Crystal; Space group; Theory; Result
Zr2MnRu5Si2; No. 127; r²SCAN; "largest spin moment within a sphere 3.75 μB; mean spin splitting in the top 1 eV of filled states 0.016 eV; mean spin splitting in the bottom 1 eV of empty states 0.013 eV; largest spin polarisation of a current 0.0 %; best other order less best altermagnet 11 meV per magnetic atom"
CoPdSb4; No. 10; r²SCAN; "absorption of a small sphere in water (400 to 700 nm) 10 μm²/μm³; absorption of a small sphere in water (700 to 1350 nm) 3.5 μm²/μm³"